First-principles data

transition-state theory with Eckart tunneling on ωB97M-V//ωB97X-D3(BJ) predicts that the gas-phase reaction Al(CH3)3 + HOSiH2OSiH2OH → Al(OSiH2OSiH2OH)(CH3)2 + CH4 (path: proton relay through the neighboring OH; second reactant: a molecular model of a pair of neighbouring silanols; surface modeled: silica) (remark: not checked against measurements; the direct proton transfer may be lower; overstated, as the saddle lies below the reactants) has a log10 of the reaction probability per collision (100 °C, high-pressure limit) of -2.6, a log10 of the reaction probability per collision (200 °C, high-pressure limit) of -3.4, a log10 of the reaction probability per collision (300 °C, high-pressure limit) of -3.9 and a log10 of the reaction probability per collision (400 °C, high-pressure limit) of -4.2. r2SCAN+rVV10 predicts that one rhodium atom on free-standing monolayer 1H-WS2 with a vacancy of one tungsten and all its six sulfur neighbours (relaxed adsorption geometry) (remark: this method missed its lab check) has a distance from the sheet's mid-plane of 0.01 Å. rev-vdW-DF2 predicts that outward migration of hydrogen at Cu(110) (H coverage 1.8 nm⁻², lowest-energy subsurface site (depth ≤ 2.15 Å) → lowest-energy adsorption site) has an overall barrier (without zero-point energy) of 0.36 eV, a zero-point correction to the barrier of 0.04 eV and a rate prefactor (300 °C) of 7.1e+12 s⁻¹. LAK on r2SCAN geometries predicts that a Zn atom (bonded to 3 O; 1.56 Å from the defect) at an O vacancy (charge 0; the missing O was bonded to 1 In and 2 Zn; nearest metals Zn at 1.6 Å, In at 1.8 Å, Zn at 2.1 Å, Zn at 3.8 Å and In at 4.0 Å) in low-density a-InGaZnO4 (ρ = 5.24 g/cm³) (remark: such values missed their lab check; a learned potential made the glass) has a quadrupole coupling C_Q of ⁶⁷Zn of 26.5 MHz. r2SCAN+rVV10 gives Ni_2/ML-MoSe2 (ML = monolayer) (remark: this method missed its lab check; reactions weren't searched for, so a lower one may exist) an energy of a form that breaks surface bonds, relative to the lowest intact form of -0.15 eV. transition-state theory on r2SCAN+rVV10 (no better than guessing on published processes) gives the initial uptake of (1,3-cyclohexadiene)(p-cymene)ruthenium with no inhibitor on bare W(110) versus amorphous SiO2 with 4.1 OH per nm² (precursor at 10 Pa) (remark: this method missed its lab check on sticking probabilities; first steps on ideal surfaces, not a film's selectivity; one patch of a glass that a learned potential made; the limits are for a further step that takes 1 s or no time; the slab has a lower form; this approach missed its lab check on selectivity; uptake on SiO2 may be too low; uptake on W(110) may be too high) a lower limit of log10 of the uptake rate on W(110) over that on SiO2 (150 °C) of 1.3, a lower limit of log10 of the uptake rate on W(110) over that on SiO2 (250 °C) of 2.3, a lower limit of log10 of the uptake rate on W(110) over that on SiO2 (350 °C) of 3.1, a upper limit of log10 of the uptake rate on W(110) over that on SiO2 (150 °C) of 7.1, a upper limit of log10 of the uptake rate on W(110) over that on SiO2 (250 °C) of 9.6 and a upper limit of log10 of the uptake rate on W(110) over that on SiO2 (350 °C) of 11.3. RPBE on rescaled PBEsol geometries predicts that a free-standing 2.96 nm thick (100) film of CoAl (Pm-3m) (21 atomic layers, both faces Al-terminated) (remark: this method missed its lab check on elements' work functions) has a work function of 3.57 eV. B3LYP-D4/C-PCM gives the second transition state for Ge–O bond cleavage by aqueous F⁻ in the GeO2 cluster model GeF3-OGe(OH)3 (3 further explicit waters, etchant at 1 mol/L, associative path; at this point: Ge-O forms) a Ge-O distance (bond to the leaving group) of 1.799 Å, a magnitude of the imaginary frequency of 86 cm-1, a Ge-O distance (forming bond) of 2.987 Å and an angle between the forming bond and the bond to the leaving group of 72 degrees. rev-vdW-DF2 gives Zr on Mo's site in free-standing monolayer 2H-MoTe2 (remark: a lower bound, as the guest's own compounds aren't counted; not checked against measurements) a formation energy when neutral (Mo-rich, with Zr from hcp Zr) of -0.83 eV and a formation energy when neutral (Te-rich, with Zr from hcp Zr) of -1.36 eV. rev-vdW-DF2//r2SCAN+rVV10 predicts that the reaction SiH2Cl* → SiH2* + Cl* (decomposition of an adsorbed fragment; the group's Cl moves to a surface Ge atom that is three or more bonds from its site, and its Si atom bonds to a surface Ge atom that is two bonds from its site) at the two atoms of one dimer (Ge-SiH2Cl and Sn-Cl) on Ge(001)-(2×1) with no spectator adsorbates around the reaction site (2.56 nm² surface cell) (remark: not checked against measurements) has a reaction energy (to the product, at the best site found) of 0.13 eV. PBEsol on rescaled r2SCAN geometries predicts that a suspended (111)-oriented film, 0.84 nm in thickness, of cubic PtAl (#198) (12 atomic planes, top and bottom surfaces differ, upper one terminated by Pt and cut 0.87 Å above the nearest underlying Al plane) (remark: not checked against measurements) has an excess energy over the bulk crystal (0 K) of 0.448 eV/atom and an excess energy per nominal surface area (0 K) of 2.10 J/m². PBE0-D3(BJ)//ωB97X-D3(BJ) gives the gas-phase ion-pair formation e⁻ + SiMe3(nPr) → SiMe3⁺ + nPr⁻ + e⁻ (remark: not checked against measurements) a thermochemical threshold energy at 0 K of 10.03 eV. HSE06 on r2SCAN geometries gives an In atom (neighbours O at 2.11, 2.14, 2.21, 2.24, 2.31 and 2.40 Å; nearest metal Zn at 2.90 Å; 3.91 Å from the defect) at an O vacancy (charge +1; the missing O was bonded to 2 In and 2 Zn; nearest metals Zn at 2.0 Å, In at 2.1 Å, In at 2.3 Å, Zn at 2.4 Å and In at 3.2 Å) in amorphous multicomponent oxide with In, Ga and Zn cations in a mole ratio of 1:1:2 (remark: not checked against measurements; a learned potential made the glass; this method's Ga and In couplings were 30 to 70% too small in two measured radicals; the isotropic part lacks core polarization; this form is never the stable one in HSE06) an isotropic ¹¹⁵In hyperfine coupling of 101 MHz, a principal ¹¹⁵In hyperfine value (smallest in size) of 100 MHz, a principal ¹¹⁵In hyperfine value (middle in size) of 100 MHz and a principal ¹¹⁵In hyperfine value (largest in size) of 104 MHz. HISS predicts that amorphous indium gallium zinc oxide (In:Ga:Zn = 2:1:1 in atomic ratio) with interstitial hydrogen (remark: a learned potential made the glass; leaves out levels buried in the valence band) has a standard deviation over sites of the filled Kohn-Sham level of H (charge -1) of 0.26 eV. RPBE-D3//r2SCAN+rVV10 predicts that TaBr5 adsorbed on hydroxylated α-Al2O3(0001) with 15.3 × 10¹⁴ bridging OH per cm² (molecular adsorption, coverage 0.73 nm⁻²) (remark: not checked against measurements; at best metastable, as a reacted form is lower in r2SCAN+rVV10; a bond of the surface opens) has an adsorption energy (negative if bound) of -1.16 eV. PBE0-D3(BJ)//ωB97X-D3(BJ) gives the gas-phase dissociative ionization e⁻ + SnH2F → SnH2 + F⁺ + 2 e⁻ (remark: not checked against measurements) a thermochemical threshold energy at 0 K of 21.27 eV.